Computed values

Compound & Theory & Remark & Highest filled level measured from the bulk valence band maximum [eV] & Lowest empty level relative to the bulk CBM [eV] \\
\hline
Σ5 (001) twist grain boundary in diamond-cubic C & PBEsol & from thin grains and few k-points, so it can be tenths of an eV off & -0.38 & -0.54 \\
Σ3 (111)[1-10] symmetric tilt grain boundary in rock-salt MgO & PBEsol & from thin grains and few k-points, so it can be tenths of an eV off & 0.33 & 0.00 \\
Σ9 (221)[1-10] symmetric tilt grain boundary in diamond-cubic Ge & r2SCAN & from thin grains and few k-points, so it can be tenths of an eV off & -0.09 & 0.26 \\
Σ99 (557)[1-10] symmetric tilt grain boundary in diamond-cubic Si & r2SCAN & from thin grains and few k-points, so it can be tenths of an eV off; a lower structure may exist; the cell has a built-in field; may depend on the cell's size & -0.14 & 0.03 \\
(212) twin boundary of monoclinic HfO₂ & PBEsol & from thin grains and few k-points, so it can be tenths of an eV off; the two grains' band edges are offset, which narrows the gap & -0.08 & 0.16 \\
(1̄11) twin boundary of monoclinic ZrO₂ & r2SCAN & from thin grains and few k-points, so it can be tenths of an eV off; the two grains' band edges are offset, which narrows the gap; may depend on the cell's size & 0.01 & 0.10 \\
the (-203) twin boundary in β-Ga2O3 & PBEsol & from thin grains and few k-points, so it can be tenths of an eV off; the two grains' band edges are offset, which narrows the gap; may depend on the cell's size & 0.38 & -0.22 \\
(302)[010] STGB in rutile TiO₂ & PBEsol & from thin grains and few k-points, so it can be tenths of an eV off; the two grains' band edges are offset, which narrows the gap; may depend on the cell's size; a lower structure may exist; the boundary is a wide layer & -0.14 & 0.10 \\
the Σ17 (410)[001] symmetric tilt grain boundary in rutile SnO2 & r2SCAN & from thin grains and few k-points, so it can be tenths of an eV off; the two grains' band edges are offset, which narrows the gap; a lower structure may exist; may depend on the cell's size & 0.16 & 0.05 \\